First-principles data

1. SrCu2(SeO3)2Cl2 in P2_1: r2SCAN+U electrons per atom (filled shells, Cu 3d) 9.2, band centre from the valence band top (filled shells, Cu 3d) -3.21 eV, electrons per atom (filled shells, Se 4p) 2.1, band centre from the valence band top (filled shells, Se 4p) -4.80 eV, electrons per atom (filled shells, Cl 3p) 5.7, band centre from the valence band top (filled shells, Cl 3p) -1.19 eV
2. LaSc3Al8 in R3m: r2SCAN electrons per atom (filled shells, La 5d) 2.7, band centre from the Fermi level (filled shells, La 5d) -2.12 eV, electrons per atom (filled shells, La 4f) 0.2, band centre from the Fermi level (filled shells, La 4f) -1.38 eV, electrons per atom (filled shells, Sc 3d) 1.8, band centre from the Fermi level (filled shells, Sc 3d) -1.39 eV
3. Cu5Ge2Te7 in C2: r2SCAN+rVV10 electrons per atom (filled shells, Cu 3d) 9.8, band centre from the Fermi level (filled shells, Cu 3d) -2.58 eV, electrons per atom (filled shells, Ge 4s) 1.5, band centre from the Fermi level (filled shells, Ge 4s) -9.43 eV, electrons per atom (filled shells, Ge 4p) 2.4, electrons per atom (filled shells, Te 5s) 1.8
4. GdRh3C in Pm-3m: r2SCAN electrons per atom (filled shells, Gd 5d) 2.0, band centre from the Fermi level (filled shells, Gd 5d) -3.30 eV, electrons per atom (filled shells, Gd 4f) 7.1, band centre from the Fermi level (filled shells, Gd 4f) -4.89 eV, electrons per atom (filled shells, Rh 4d) 8.1, band centre from the Fermi level (filled shells, Rh 4d) -2.92 eV
5. AgAuSb4 in P2/m: r2SCAN+rVV10 electrons per atom (filled shells, Sb 5p) 3.3, band centre from the Fermi level (filled shells, Sb 5p) -3.20 eV
6. AuGaTe2 in P1: r2SCAN+rVV10 electrons per atom (filled shells, Au 5d) 9.6, band centre from the valence band top (filled shells, Au 5d) -4.39 eV, electrons per atom (filled shells, Ga 4s) 1.2, band centre from the valence band top (filled shells, Ga 4s) -7.11 eV, electrons per atom (filled shells, Ga 4p) 1.9, electrons per atom (filled shells, Te 5s) 1.8
7. CoSb2O6 in P42/mnm: r2SCAN+U electrons per atom (filled shells, O 2p) 5.1, band centre from the valence band top (filled shells, O 2p) -3.53 eV
8. Sr5Pd2Ag2 in Cmce: r2SCAN electrons per atom (filled shells, Pd 4d) 9.7, band centre from the Fermi level (filled shells, Pd 4d) -2.66 eV, electrons per atom (filled shells, Ag 4d) 9.9, band centre from the Fermi level (filled shells, Ag 4d) -5.06 eV
9. YTaON2 in P-1: r2SCAN electrons per atom (filled shells, Y 4d) 1.3, band centre from the valence band top (filled shells, Y 4d) -3.04 eV, electrons per atom (filled shells, Ta 5d) 2.6, band centre from the valence band top (filled shells, Ta 5d) -3.76 eV, electrons per atom (filled shells, O 2p) 5.0, band centre from the valence band top (filled shells, O 2p) -3.74 eV
10. C6H8ClNO in P2_1/c: r2SCAN+rVV10 electrons per atom (filled shells, C 2p) 2.7, band centre from the valence band top (filled shells, C 2p) -4.85 eV, electrons per atom (filled shells, H 1s) 0.6, band centre from the valence band top (filled shells, H 1s) -5.57 eV, electrons per atom (filled shells, O 2p) 4.7, band centre from the valence band top (filled shells, O 2p) -3.21 eV
11. monoclinic cerium tantalate in P2_1/c: r2SCAN+U electrons per atom (filled shells, O 2p) 4.8, band centre from the valence band top (filled shells, O 2p) -4.82 eV
12. VMnB3 in Cmcm: r2SCAN electrons per atom (filled shells, V 3d) 3.9, band centre from the Fermi level (filled shells, V 3d) -3.32 eV, electrons per atom (filled shells, Mn 3d) 5.8, band centre from the Fermi level (filled shells, Mn 3d) -2.76 eV, electrons per atom (filled shells, B 2p) 2.6, band centre from the Fermi level (filled shells, B 2p) -5.85 eV